DFT results

According to PET-MAD-S 1.6 (machine-learned potential), triclinic Ba2Ra4As3I3 (space group P-1) has a shear modulus (Hill average) of 9.94 GPa, a Young's modulus (Hill average) of 25.87 GPa, a highest zone-centre vibration of the computed cell of 142.2 cm⁻¹, an energy of mixing from Ra2AsI and Ba2AsI in the R-3m structure of -30.47 meV/atom, a Poisson's ratio (Hill average) of 0.302 and a longitudinal speed of sound in a polycrystal of 2.533 km/s. At the LDA level, tetragonal Ca2MgNSb (space group P4/mmm) shows a shear modulus (Hill average) of 61.35 GPa, a Young's modulus (Hill average) of 144.4 GPa, an elastic constant C11 of 160.0 GPa, an elastic constant C12 of 17.47 GPa, an elastic constant C13 of 41.73 GPa and an elastic constant C33 of 148.9 GPa. At the PET-OMat-S (machine-learned potential) level, monoclinic Sc4PAsBiSb (space group P2/m) shows a shear modulus (Hill average) of 36.20 GPa, a Young's modulus (Hill average) of 93.28 GPa, a highest zone-centre vibration of the computed cell of 288.0 cm⁻¹, an energy of mixing from Sc4PAsSb2 and Sc4PAsBi2 in the P2/m structure of -1.277 meV/atom, a Poisson's ratio (Hill average) of 0.288 and a longitudinal speed of sound in a polycrystal of 4.659 km/s. At the MACE-MPA-0 (machine-learned potential) level, trigonal Ag2Ga3 (space group P-3m1) shows a shear modulus (Hill average) of 4.88 GPa, a Young's modulus (Hill average) of 14.25 GPa, an elastic constant C11 of 66.55 GPa, an elastic constant C12 of 55.30 GPa, an elastic constant C13 of 51.14 GPa and an elastic constant C33 of 74.33 GPa. At the SevenNet-l3i5 (machine-learned potential) level, Ba5CaGa2O2 (space group I4/mmm) shows a shear modulus (Hill average) of 15.20 GPa, a Young's modulus (Hill average) of 39.22 GPa, a highest zone-centre vibration of the computed cell of 264.6 cm⁻¹, a Poisson's ratio (Hill average) of 0.290, a longitudinal speed of sound in a polycrystal of 3.302 km/s and a transverse speed of sound in a polycrystal of 1.795 km/s. According to PET-MAD-S 1.6 (machine-learned potential), CaHe2HfF6 (space group Fm-3m) has a shear modulus (Hill average) of 16.25 GPa, a Young's modulus (Hill average) of 44.35 GPa, an elastic constant C11 of 138.1 GPa, an elastic constant C12 of 13.14 GPa, an elastic constant C44 of 3.39 GPa and a Poisson's ratio (Hill average) of 0.365. According to PBEsol, monoclinic RbAgAlF6 (space group C2) has a shear modulus (Hill average) of 10.84 GPa, a Young's modulus (Hill average) of 29.18 GPa, a Poisson's ratio (Hill average) of 0.345, a longitudinal speed of sound in a polycrystal of 3.561 km/s, a transverse speed of sound in a polycrystal of 1.730 km/s and an elastic Debye temperature of 224.9 K. At the vdW-DF2 level, AcSBr (space group P4/nmm) shows a shear modulus (Hill average) of 13.50 GPa, a Young's modulus (Hill average) of 36.73 GPa, an elastic constant C11 of 62.40 GPa, an elastic constant C12 of 49.63 GPa and an elastic constant C13 of 23.25 GPa. At the PET-MAD-S 1.6 (machine-learned potential) level, monoclinic Sr2Ag3Al (space group Cm) shows a shear modulus (Hill average) of 19.17 GPa, a Young's modulus (Hill average) of 49.72 GPa, a Poisson's ratio (Hill average) of 0.297, a longitudinal speed of sound in a polycrystal of 3.405 km/s, a transverse speed of sound in a polycrystal of 1.831 km/s and an elastic Debye temperature of 206.9 K. At the PET-OMAD-S (machine-learned potential) level, cubic AuAgSn (space group F-43m) shows a shear modulus (Hill average) of 6.32 GPa, a Young's modulus (Hill average) of 18.51 GPa, an elastic constant C11 of 90.23 GPa, an elastic constant C12 of 83.36 GPa, an elastic constant C44 of 9.49 GPa and a Poisson's ratio (Hill average) of 0.464. At the PBEsol level, tetragonal BaMg2Sb2 (space group I4/mmm) shows a shear modulus (Hill average) of 18.09 GPa, a Young's modulus (Hill average) of 46.71 GPa, an elastic constant C11 of 79.84 GPa, an elastic constant C12 of 14.41 GPa and an elastic constant C13 of 22.11 GPa. At the BLYP level, cubic Mg2HgGe (space group Fm-3m) shows a shear modulus (Hill average) of 21.84 GPa, a Young's modulus (Hill average) of 56.75 GPa, an elastic constant C11 of 92.58 GPa, an elastic constant C12 of 24.28 GPa, an elastic constant C44 of 16.07 GPa and a Poisson's ratio (Hill average) of 0.299.